| formula | system | method | remark | result |
|---|---|---|---|---|
| α-quartz SiO2(10-10) with 7.6 vicinal silanols per nm² | surface O atom (bonded to H and Si, and to Al of the adsorbate; donating an H bond to O; level with the adsorbate-free surface's top heavy atom) beside the adsorbed product of the step O-H* + AlMe3 → O-AlMe2* + CH4, surface coverage 0.76 nm⁻² | r2SCAN+rVV10 | the product may have lower forms | d(O–H) 1.00 Å; d(O–Si) 1.66 Å; bond length between surface O and adsorbate Al 1.98 Å; H-bond distance between its own H and the accepting O atom 1.62 Å |
| bare Cu2O(111) | O atom (bonded to H and C) of intact adsorbed HCOOH, coverage 0.81 per nm² | r2SCAN+rVV10 | another termination may be more stable; the surface is metastable, as it has a lower form; partly dissociated, with a bond stretched by over 18%; includes a rearrangement of the slab | d(O–H) 1.16 Å; d(O–C) 1.27 Å; height h above the top non-H atom of the adsorbate-free slab 2.1 Å |
| hydroxylated wurtzite ZnO(0001) (5.6 bridging OH/nm²) | surface O atom (bonded to 2 H and Zn; donating 2 H bonds to O; 0.6 Å above the adsorbate-free surface's top heavy atom) beside intact adsorbed hexafluoroacetylacetone (enol), surface coverage 0.92 nm⁻² | r2SCAN+rVV10 | the slab has an unscreened polarization field; a bond of the surface opens | d(O–H) 1.00 Å; d(O–Zn) 2.04 Å; closest H···O contact among donated hydrogen bonds 1.69 Å |
| bare a-Al2O3 | surface O atom (bonded to H and 2 Al; donating an H bond to O; 0.2 Å below the adsorbate-free surface's top heavy atom) beside reacted EtOH (split into C2H5O (on Al) and H (on O)), surface coverage 0.90 nm⁻² | r2SCAN+rVV10 | one small patch, and a learned potential made the glass; other products may be lower | d(O–H) 1.01 Å; O-Al bond length (min) 1.80 Å; longest O–Al bond 1.86 Å; H-bond distance between its own H and the accepting O atom 1.57 Å |
| zinc-blende AlAs | H_i-O_As, charge state +2, Cs symmetry | HSE06 at r2SCAN's lattice | - | O–H bond length at the defect (64-site supercell, single k-point) 0.974 Å |
| hydroxylated anatase TiO2(001) surface (4.7 terminal OH/nm²) | surface O atom (bonded to H, and to C of the adsorbate; accepting an H bond from O, donating an H bond to O; 1.3 Å above the adsorbate-free surface's top heavy atom) beside reacted MeCHO (turned into C2H5O2 (with OH from the slab, on Ti)), surface coverage 0.78 nm⁻² | r2SCAN+rVV10 | the real surface's full reconstruction is left out; other products may be lower | d(O–H) 0.98 Å; bond length between surface O and adsorbate C 1.42 Å; H···acceptor distance of the hydrogen bond accepted from O 1.61 Å; H-bond distance between its own H and the accepting O atom 1.88 Å |
| amorphous InGaZnO4 surface at a coverage of 6.9 OH per nm² | O atom (in C3H10NOSn; bonded to H and Sn, and to Ga of the surface) of the adsorbed product of the step O-SnMe(NMe2)2* + H2O → O-SnMe(NMe2)(OH)* + HNMe2 (earlier: SnMe(NMe2)3 binds at O-H and loses NMe2 as HNMe2), surface coverage 0.86 nm⁻² | r2SCAN+rVV10 | one small patch, and a learned potential made the glass; the surface is metastable, as it has a lower form; the product may have lower forms | d(O–H) 0.97 Å; d(O–Sn) 2.09 Å; r(O_ads–Ga_surf) 2.25 Å; height h above the top non-H atom of the adsorbate-free slab -0.1 Å |
| amorphous HfO2 surface at a coverage of 6.7 OH per nm² | surface O atom (bonded to H and Hf, and to Ti of the adsorbate; 2.0 Å below the adsorbate-free surface's top heavy atom; one of 2 alike) beside intact adsorbed TiF4, surface coverage 0.84 nm⁻² | r2SCAN+rVV10 | one small patch, and a learned potential made the glass; partly dissociated, with a bond stretched by over 18%; a bond of the surface opens | d(O–H) 0.96 Å; d(O–Hf) 2.19 Å; bond length between surface O and adsorbate Ti 2.03 Å |
| hydroxylated monoclinic ZrO2(-111), with 4.5 bridging OH per nm² | O atom (bonded to H and C; donating an H bond to O) of intact adsorbed tBuCOOH, coverage 0.75 per nm² | r2SCAN+rVV10 | at best metastable, as a reacted form is lower | d(O–H) 1.03 Å; d(O–C) 1.30 Å; H-bond distance between its own H and the accepting O atom 1.53 Å; height h above the top non-H atom of the adsorbate-free slab 1.9 Å |
| hydroxylated hexagonal La2O3(0001), with 10.0 OH per nm² | surface O atom (bonded to H and 3 La, and to Zr of the adsorbate; donating an H bond to N; 0.1 Å below the adsorbate-free surface's top heavy atom) beside the adsorbed product of the step O-H* + Zr(NMe2)4 → O-Zr(NMe2)3* + HNMe2, coverage 0.83 per nm² | r2SCAN+rVV10 | one of several forms of this termination; the surface is metastable, as it has a lower form; the product may have lower forms | d(O–H) 0.97 Å; O-La bond length (min) 2.71 Å; longest O–La bond 3.01 Å; bond length between surface O and adsorbate Zr 2.46 Å; H-bond distance between its own H and the accepting N atom 2.30 Å |
| germanium (100) surface (2×1) whose dimers each carry one hydrogen atom and one OH group, with all the groups on the same side of the row | surface O atom (bonded to H, and to Si of the adsorbate; donating an H bond to O; 0.2 Å above the adsorbate-free surface's top heavy atom) beside reacted SiHCl3 (split into Cl3HOSi (with OH from the slab, with no bond to the surface) and H (on Ge)), surface coverage 0.78 nm⁻² | r2SCAN+rVV10 | other products may be lower | d(O–H) 1.00 Å; bond length between surface O and adsorbate Si 1.60 Å; H-bond distance between its own H and the accepting O atom 1.62 Å |
| clean Pd(111) | O atom (bonded to H and C; donating an H bond to O) of intact adsorbed hexafluoroacetylacetone (enol), surface coverage 0.95 nm⁻² | r2SCAN+rVV10 | - | d(O–H) 1.00 Å; d(O–C) 1.35 Å; H-bond distance between its own H and the accepting O atom 1.68 Å; height h above the top non-H atom of the adsorbate-free slab 2.5 Å |